{"compound": "Sc4C2SSe", "space_group": "P-6m2", "system": "(11-20) surface, 5.2 Å film", "method": "r2SCAN+SOC", "remark": "doubtful: it includes the strain energy of another functional's geometry", "surface energy [J/m²]": 1.79}
{"compound": "AgAlSnTe4", "space_group": "I-4", "method": "HSE06", "calculated largest gap near EF [eV]": 1.173, "calculated electronic gap between occupied and empty levels [eV]": 1.173}
{"compound": "A15 V3Sb", "system": "In_Sb defect, 1/8 substitution", "method": "BEEF-vdW", "near-Fermi-level density of states (DOS, window half-width ≈ 0.4 eV) [states/eV per atom]": 1.042}
{"compound": "HfI4", "space_group": "P-1", "system": "H_i× defect, 30-atom cell, Hf-rich growth conditions", "method": "rVV10", "energy of formation [eV]": 1.73}
{"compound": "Ir2CoAl4", "space_group": "R-3m", "method": "r²SCAN", "calculated bandgap energy [eV]": 0.00}
{"compound": "Ti2Te3", "space_group": "C2/m", "system": "(100)-oriented surface, slab thickness = 18.0 Å", "method": "HISS", "remark": "doubtful", "conduction band minimum below the vacuum level [eV]": 4.26}
{"compound": "Na2TlPO4", "space_group": "I-42m", "system": "N_O defect, 1/16 substitution", "method": "PBEsol", "energy of substitution [eV]": 4.91}
{"compound": "PtAg3", "space_group": "I4/mmm", "system": "(100)-oriented surface, slab thickness = 8.1 Å", "method": "HSE12s+SOC", "vacuum work function [eV]": 4.52}
{"compound": "Sr2PtLi", "space_group": "Cm", "method": "LDA", "near-Fermi-level density of states (DOS, window half-width ≈ 0.4 eV) [states/eV per atom]": 0.574}
{"compound": "Sc2RhGa3", "space_group": "P6_3/mmc", "system": "Cd_Ga defect, 1/18 substitution", "method": "vdW-DF2", "remark": "doubtful: the average over energy may be far from the value at the Fermi level itself, and can even change the other way", "near-Fermi-level density of states (DOS, window half-width ≈ 0.4 eV) [states/eV per atom]": 0.670}
{"compound": "FeCr2S4", "space_group": "C2/m", "system": "(010)-oriented surface, slab thickness = 7.8 Å", "method": "PBEsol", "remark": "doubtful", "average nearest-neighbour interatomic distance [Å]": 2.172, "film thickness (nucleus to nucleus) [Å]": 6.853, "minimum interatomic distance [Å]": 2.074}
{"compound": "TiPdSi", "space_group": "P-62m", "system": "(10-10) surface, 9.2 Å film", "method": "MS-B86bl", "remark": "doubtful: it includes the strain energy of another functional's geometry", "surface energy [J/m²]": 2.12}
{"compound": "TiNi2Si6", "space_group": "P-3m1", "system": "Va_Ni× defect, 36-atom simulation cell, with respect to the elemental phases", "method": "vdW-DF-cx", "remark": "doubtful: it includes the strain energy of another functional's geometry", "energy of formation [eV]": 2.00}
{"compound": "Ca2SnO4", "space_group": "Pbam", "system": "P_O defect (4-fold site), 1/16 substitution", "method": "SOGGA11", "remark": "doubtful", "calculated largest gap near EF [eV]": 2.124, "experiment": "undoped Ca2SnO4 (Pbam): band gap = 5.05 eV"}
{"compound": "Ag3GeTe4", "space_group": "Pmn2_1", "method": "HSE06", "remark": "doubtful: it includes the strain energy of another functional's geometry", "E_f [eV atom⁻¹]": -0.12}
{"compound": "NpPt3", "space_group": "P6_3/mmc", "system": "Va_Pt× defect (site 1 of 2), 32-atom supercell", "method": "PBEsol+SOC", "near-Fermi-level density of states (DOS, window half-width ≈ 0.4 eV) [states/eV per atom]": 1.682, "total magnetic moment per cell [μ_B]": 22.19, "largest atomic spin magnetic moment [μ_B]": 2.816, "magnitude of the largest atomic orbital magnetic moment [μ_B]": 3.527}